BEEF-vdW on rescaled rev-vdW-DF2 geometries run on Ni/Si-terminated NiSi(010) with H in a subsurface interstitial position, b < a < c setting, least strongly bound H of an adlayer of 10.4 nm⁻² (6/cell), others kept on the surface, lowest-energy site at 2.15 to 4.3 Å depth (remark: the same calculation in rev-vdW-DF2 missed its lab check on pure metals) finished: energy referenced to hydrogen adsorbed on the surface = 0.99 eV
r²SCAN+rVV10 on rescaled rev-vdW-DF2 geometries run on H at a subsurface interstitial site of Mo(111), 5 H* per cell, areal density 9.7 nm⁻², weakest-binding one moved to its minimum-energy site 2.15–4.3 Å under the surface, other H* staying adsorbed (remark: the same calculation in rev-vdW-DF2 missed its lab check on pure metals) finished: energy referenced to hydrogen adsorbed on the surface = 0.94 eV